## FeTi (R-3m)
LDA results
computed VBM–CBM gap: 0.0 eV
lab value: FeTi (CsCl type, Pm-3m): band gap = 0 eV (a metal, no gap)

## Mg2AuIn (P4/mmm)
HISS+SOC results
computed VBM–CBM gap: 0.0 eV

## alpha-MoTe$_{2}$, +2% equibiaxial strain in (0001)
DD-PBE0 results
computed VBM–CBM gap: 0.8 eV
lab value: unstrained MoTe2 (2H, P63/mmc): band gap = 1.0 eV (indirect, bulk)

## NbTi$_{3}$C$_{2}$ (Pm)
N12 results
computed VBM–CBM gap: 0.0 eV